Simulation summary

Within GGA-PBE, the (10-13) surface of BaLa2Au3Ge3 [P-6m2] is found to have a surface energy of 0.8 J/m².